- Ru2Al3 in I4/mmm, Al on Ru's site paired with one Ru vacancy: r2SCAN (remark: not checked against measurements; uses lower magnetic states in which it wasn't relaxed) activation volume of migration in the basal plane -0.2 Å³, in-plane attempt frequency ν* (Vineyard), basal plane 7.8 THz, modulus of the saddle-point imaginary phonon frequency for migration perpendicular to the c axis 3.1 THz
- AlHf in Cmcm, V_Hf center: r2SCAN (remark: not checked against measurements; uses lower magnetic states in which it wasn't relaxed) migration volume for diffusion along [100] 2.0 Å³, attempt frequency for hops along the a axis (Vineyard theory) 7.4 THz, absolute value of the saddle-point imaginary phonon frequency for diffusion along a 1.7 THz
- cobalt monosilicide (CoSi) in P213, V_Si center: r2SCAN (remark: not checked against measurements) migration activation volume 3.1 Å³, magnitude of the imaginary frequency at the saddle point 3.4 THz
- Ir in Fm-3m, Ir divacancy: r2SCAN (remark: not checked against measurements) migration activation volume 0.6 Å³, Vineyard prefactor 25 THz, magnitude of the imaginary frequency at the saddle point 0.7 THz
- ditantalum silicide (Ta2Si) in I4/mcm, Si_i center: r2SCAN (remark: not checked against measurements) migration volume along c 1.9 Å³, attempt frequency ν* along the c axis (Vineyard) 13 THz, magnitude of the imaginary frequency at the saddle point along c 3.9 THz
- AlCu3 in Pmmn, V_Al center, a < b setting: r2SCAN (remark: not checked against measurements; its lowest form is Cu vacancy plus Cu on Al's site) saddle-point volume minus initial-state volume for a jump along b 2.8 Å³, effective attempt frequency ν* from the Vineyard formula, b direction 5.1 THz, absolute value of the imaginary vibrational frequency of the transition state for the hop along b 2.5 THz
- Ru2Si in Pnma, Ru–vacancy pair on the Si sublattice: r2SCAN (remark: not checked against measurements; its lowest form is Ru vacancy plus 2 × Ru on Si's site; a lower path may exist) migration volume along c 6.9 Å³, attempt frequency ν* along the c axis (Vineyard) 150 THz, magnitude of the imaginary frequency at the saddle point along c 5.4 THz
- scandium trialuminide (Al3Sc) in Pm-3m, V_Al center: r2SCAN (remark: not checked against measurements) migration activation volume 3.5 Å³, Vineyard prefactor 6.3 THz, magnitude of the imaginary frequency at the saddle point 4.2 THz
- Al3Os2 in I4/mmm, Os–vacancy pair on the Al sublattice: r2SCAN (remark: not checked against measurements; its lowest form is Os vacancy plus 2 × Os on Al's site; a lower path may exist; uses lower magnetic states in which it wasn't relaxed) migration volume along c 6.1 Å³, attempt frequency ν* along the c axis (Vineyard) 84 THz, magnitude of the imaginary frequency at the saddle point along c 4.9 THz
- TiSi2 in Fddd, Ti-Si divacancy, with a the shortest axis and c the longest: r2SCAN (remark: not checked against measurements; a lower path may exist) migration volume for diffusion along [100] -3.1 Å³, attempt frequency for hops along the a axis (Vineyard theory) 110 THz, absolute value of the saddle-point imaginary phonon frequency for diffusion along a 3.1 THz
- Zr2Si in I4/mcm, interstitial Zr: r2SCAN (remark: not checked against measurements; a lower path may exist) activation volume of migration in the basal plane 1.7 Å³, in-plane attempt frequency ν* (Vineyard), basal plane 5.0 THz, modulus of the saddle-point imaginary phonon frequency for migration perpendicular to the c axis 1.7 THz
- IrSi in Pnma, Ir vacancy: r2SCAN (remark: not checked against measurements; the perfect crystal would probably distort at 0 K; a lower path may exist; the crystal distorts easily, so it may depend on the cell) migration volume along c 5.0 Å³, magnitude of the imaginary frequency at the saddle point along c 2.0 THz
- rhodium silicide (RhSi) in Pnma, Rh–vacancy pair on the Si sublattice: r2SCAN (remark: not checked against measurements; a lower path may exist) migration volume for diffusion along [100] 1.7 Å³, attempt frequency for hops along the a axis (Vineyard theory) 13 THz, absolute value of the saddle-point imaginary phonon frequency for diffusion along a 5.5 THz
- purple plague (AuAl2) in Fm-3m, Al_i center: r2SCAN (remark: not checked against measurements) migration activation volume 5.8 Å³, Vineyard prefactor 3.9 THz, magnitude of the imaginary frequency at the saddle point 3.3 THz
- NbSi2 in P6222, Nb-Si divacancy: r2SCAN (remark: not checked against measurements; a lower path may exist) migration volume along c -2.7 Å³, attempt frequency ν* along the c axis (Vineyard) 290 THz, magnitude of the imaginary frequency at the saddle point along c 3.4 THz
- LaAl2 in Fd-3m, V_Al-V_La divacancy: r2SCAN (remark: not checked against measurements) migration activation volume 3.4 Å³, Vineyard prefactor 11 THz, magnitude of the imaginary frequency at the saddle point 3.4 THz
- Al6Re in Cmcm, Al vacancy: r2SCAN (remark: not checked against measurements) migration volume for diffusion along [100] -1.2 Å³, attempt frequency for hops along the a axis (Vineyard theory) 3.5 THz, absolute value of the saddle-point imaginary phonon frequency for diffusion along a 2.4 THz
- dinickel silicide (Ni2Si) in Pnma, Si_i center: r2SCAN (remark: not checked against measurements; its lowest form is Si on Ni's site plus Ni interstitial) saddle-point volume minus initial-state volume for a jump along b 2.5 Å³, effective attempt frequency ν* from the Vineyard formula, b direction 3.3 THz, absolute value of the imaginary vibrational frequency of the transition state for the hop along b 2.1 THz
- HfAl3 in I4/mmm, Al_i center, D0₂₂ phase: r2SCAN (remark: not checked against measurements) migration volume along c 5.4 Å³, attempt frequency ν* along the c axis (Vineyard) 2.2 THz, magnitude of the imaginary frequency at the saddle point along c 2.9 THz
- Al3Cu2 in P-3m1, Cu–vacancy pair on the Al sublattice: r2SCAN (remark: not checked against measurements; its lowest form is Cu vacancy plus 2 × Cu on Al's site; a lower path may exist) activation volume of migration in the basal plane 7.9 Å³, in-plane attempt frequency ν* (Vineyard), basal plane 0.76 THz, modulus of the saddle-point imaginary phonon frequency for migration perpendicular to the c axis 2.6 THz
- platinum dialuminide (PtAl2) in Fm-3m, Pt_i center: r2SCAN (remark: not checked against measurements) migration activation volume 7.2 Å³, Vineyard prefactor 4.5 THz, magnitude of the imaginary frequency at the saddle point 2.4 THz
- LuAl2 in Fd-3m, Lu–vacancy pair on the Al sublattice: r2SCAN (remark: not checked against measurements) migration activation volume 7.3 Å³, Vineyard prefactor 3.2 THz, magnitude of the imaginary frequency at the saddle point 4.3 THz
- copper (Cu) in Fm-3m, Cu divacancy: r2SCAN (remark: not checked against measurements) migration activation volume -0.8 Å³, Vineyard prefactor 41 THz, magnitude of the imaginary frequency at the saddle point 1.6 THz
- TiSi in Pnma, Si vacancy: r2SCAN (remark: not checked against measurements; uses lower magnetic states in which it wasn't relaxed) saddle-point volume minus initial-state volume for a jump along b 0.0 Å³, effective attempt frequency ν* from the Vineyard formula, b direction 8.0 THz, absolute value of the imaginary vibrational frequency of the transition state for the hop along b 4.6 THz
- AlOs in Pm-3m, Os–vacancy pair on the Al sublattice: r2SCAN (remark: not checked against measurements; its lowest form is Os vacancy plus 2 × Os on Al's site; a lower path may exist; uses lower magnetic states in which it wasn't relaxed) migration activation volume 1.6 Å³, Vineyard prefactor 37 THz, magnitude of the imaginary frequency at the saddle point 2.5 THz
- ZrSi in Cmcm, Si on Zr's site paired with one Zr vacancy: r2SCAN (remark: not checked against measurements; a lower path may exist) migration volume along c 2.6 Å³, attempt frequency ν* along the c axis (Vineyard) 18 THz, magnitude of the imaginary frequency at the saddle point along c 3.2 THz
- Pd2Al3 in P-3m1, interstitial Pd: r2SCAN (remark: not checked against measurements; a lower path may exist) migration volume along c 18.4 Å³, attempt frequency ν* along the c axis (Vineyard) 2.0 THz, magnitude of the imaginary frequency at the saddle point along c 2.7 THz
- Al3Ni2 in P-3m1, Al–vacancy pair on the Ni sublattice: r2SCAN (remark: not checked against measurements; a lower path may exist) migration volume along c 6.0 Å³, attempt frequency ν* along the c axis (Vineyard) 6.5 THz, magnitude of the imaginary frequency at the saddle point along c 1.8 THz
- nickel monosilicide (NiSi) in Pnma, Si_i center: r2SCAN (remark: not checked against measurements; its lowest form is Si on Ni's site plus Ni interstitial) saddle-point volume minus initial-state volume for a jump along b -0.2 Å³, effective attempt frequency ν* from the Vineyard formula, b direction 26 THz, absolute value of the imaginary vibrational frequency of the transition state for the hop along b 3.1 THz
- osmium monosilicide (OsSi) in Pm-3m, Os–vacancy pair on the Si sublattice: r2SCAN (remark: not checked against measurements; uses lower magnetic states in which it wasn't relaxed) migration activation volume 1.9 Å³, Vineyard prefactor 12 THz, magnitude of the imaginary frequency at the saddle point 3.3 THz
- Al3Zr in I4/mmm, Zr on Al's site paired with one Al vacancy, D023 structure: r2SCAN (remark: not checked against measurements) activation volume of migration in the basal plane 0.8 Å³, in-plane attempt frequency ν* (Vineyard), basal plane 10 THz, modulus of the saddle-point imaginary phonon frequency for migration perpendicular to the c axis 4.1 THz
- pentamolybdenum trisilicide (Mo5Si3) in I4/mcm, V_Mo-V_Si divacancy: r2SCAN (remark: not checked against measurements; a lower path may exist) activation volume of migration in the basal plane 2.7 Å³, in-plane attempt frequency ν* (Vineyard), basal plane 15 THz, modulus of the saddle-point imaginary phonon frequency for migration perpendicular to the c axis 3.9 THz